- reaction Ti(CH3CH(CH2)CH3)CpCl2* → TiCpCl2* + CH3CH(CH2)CH3* on Al-terminated γ-TiAl(110): optB88-vdW//rev-vdW-DF2 (remark: this method puts whole depositions too far uphill) ΔE_r (each adsorbed species calculated separately) -0.64 eV
- reaction CoCp2(g) + 2 SiHCl3(g) + H2(g) → CoSi(s) + SiCl4(g) + 2 CpH(g) + 2 HCl(g): rev-vdW-DF2 (remark: this method missed its lab check, putting depositions too far uphill) electronic reaction energy ΔE_r -0.09 eV, Gibbs free energy change at 200 °C for gaseous reactants and products each at 1 bar -0.58 eV, Gibbs free energy change at 300 °C for gaseous reactants and products each at 1 bar -0.71 eV, Gibbs free energy change at 400 °C for gaseous reactants and products each at 1 bar -0.83 eV
- Si(100)(2×1) with two I atoms per dimer (one on each Si), etch step (*Si)2(*SiI)SiI + Cl2(g) → (*Si)2SiICl + *SiICl (Cl2 breaking the Si-Si dimer bond), 1.18 nm² cell: r2SCAN+rVV10 (remark: not checked against measurements; includes the strain of a crowded layer) pre-reaction adsorption energy (negative = favorable) -0.24 eV, ΔE_rxn from isolated reactants to product 0.37 eV, net energy change from non-interacting reactants to product at the preferred site among those tested -0.27 eV
- rutile (O2Ti), Fe-for-Ti substitution: r2SCAN with HSE06 band edges (remark: less sure for a partly filled d or f shell; the host's gap is unsure; this method missed its lab check) (−1/−2) thermodynamic transition level above the valence band edge 2.58 eV, (−1/−2) thermodynamic transition level below the conduction band edge 0.80 eV